## AlBaH4I (C2/m)
DFT (r2SCAN) results
volume per atom: 20 A^3/atom

## HfRhIrSn (F-43m)
DFT (r2SCAN) results
average QTAIM atomic volume of Hf: 12.4 Å³
average QTAIM atomic volume of Rh: 17.9 Å³
average QTAIM atomic volume of Ir: 21.5 Å³
average QTAIM atomic volume of Sn: 16.1 Å³

## ordered W0.5Mo2.5Al (P-4m2)
DFT (r2SCAN) results
remark: metallic, and in good metals electrons carry most of the heat
electronic thermal conductivity from the Wiedemann–Franz law at 300 K: 32 W/m-K
B/G: 1.81
P-wave velocity VP: 6.54 km s⁻¹
transverse sound velocity: 3.69 km s⁻¹
vm: 4.10 km s⁻¹
Debye characteristic temperature: 494 K
minimum lattice thermal conductivity κ_min: 1.3 W/m-K

## Cr3S6Tl2 (C2/m)
DFT (r2SCAN) results
average Bader charge of Tl: 0.68 e
average Bader charge of Cr: 1.41 e
average Bader charge of S: -0.93 e

## Ni3O24P6Sn2Ti (R3)
r2SCAN+U results
fully spin-polarised energy range at the top of the valence band: 0.10 eV
absolute difference between majority- and minority-spin CBM energies: 0.00 eV

## Pt3Si5Zn (C2/c)
DFT (r2SCAN) results
λ_dip (reflectance): 430 nm
reflectivity at the dip wavelength: 34 %

## C18H36B20Cu2 (P-1)
r2SCAN+rVV10 shifted to the HSE06 gap results
n(589 nm) at 41° from the b axis: 1.78
refractive index at 589 nm for light polarized at 31° to a: 1.86
589 nm refractive index for polarization 22° off the c-axis: 1.92

## IrSc2Sn (P4/mmm)
DFT (r2SCAN) results
optical dielectric constant (real part, 633 nm): 4.7
imaginary dielectric function ε2(633 nm): 21

## vanadium tetrachloride (P-1)
r2SCAN+U+rVV10 results
total magnetic moment per atom: 0.2 μ_B/atom

## HfZr2 (Cmcm)
DFT (r2SCAN) results
smallest hafnium–hafnium separation d_min: 3.15 Å
minimum hafnium–zirconium bond distance d_min: 3.16 Å

## LaNi4Sn6 (Fmm2)
DFT (r2SCAN) results
bare intraband plasma frequency ħω_p: 3.28 eV
minimum unscreened ħω_p over polarizations: 3.02 eV
energy of the lowest plasmon mode: 14.15 eV
solar absorptivity of the opaque material: 41 %
visible light transmittance of a 10 nm film: 22 %
width of the energy range where the principal components of Re ε differ in sign: 0.00 eV

## C6H14Cl2CuN6O4 (P21/c)
r2SCAN+rVV10 results
average Bader charge of Cu: 1.09 e
average Bader charge of C: 1.31 e
average Bader charge of O: -1.25 e
average Bader charge of N: -1.32 e
average Bader charge of H: 0.37 e
average Bader charge of Cl: -0.64 e

## CaPt2Y3 (Pmc21)
DFT (r2SCAN) results
average Bader charge of Ca: 1.29 e
average Bader charge of Y: 1.48 e
average Bader charge of Pt: -2.87 e

## CuGa2Ir4Mn (P4/mmm)
DFT (r2SCAN) results
total magnetic moment per atom: 0.0 μ_B/atom

## CuGdO3 (Pnma)
r2SCAN shifted to the HSE06 gap results
long-wavelength refractive index: 2.79
ε∞: 7.80
index of refraction at 589 nm: 3.49
optical birefringence (λ → ∞): 0.297
589 nm birefringence: 0.264
threshold energy for direct absorption of 1 per micrometer: 1.71 eV

## Pd2Pt3Ti (Cmmm)
DFT (r2SCAN) results
formation energy: -0.6 eV per atom

## BiMgNi4 (F-43m)
DFT (r2SCAN) results
density of states at the Fermi energy including spin-orbit interaction: 0.82 per eV per atom

## Au5Sr5Zn2 (C2/m)
DFT (r2SCAN) results
width of the energy range where the principal components of Re ε differ in sign: 0.00 eV
average imaginary part of the interband relative permittivity (800–2500 nm): 35

## PtO2 (P63mc)
r2SCAN+rVV10 results
volume per atom: 12 A^3/atom

## Ag2TcO2F4 (C2/m)
hybrid DFT (HSE06) results
computed band gap: 1.9 eV

## OSn2Sr6 (P21/c)
r2SCAN with spin–orbit coupling results
r²SCAN energy gap with spin-orbit interaction: 0.28 eV

## La2Pd3Sb4Ti (P-4m2)
DFT (r2SCAN) results
bulk modulus K: 94 GPa

## Mg(VO)2(PO4)2 (C2/m)
r2SCAN+U results
computed lowest direct bandgap: 2.08 eV

## Al5W (P6322)
DFT (r2SCAN) results
remark: metallic, and in good metals electrons carry most of the heat
electronic thermal conductivity from the Wiedemann–Franz law at 300 K: 68 W/m-K
B/G: 1.26
P-wave velocity VP: 7.03 km s⁻¹
transverse sound velocity: 4.36 km s⁻¹
vm: 4.81 km s⁻¹
Debye characteristic temperature: 579 K
minimum lattice thermal conductivity κ_min: 1.4 W/m-K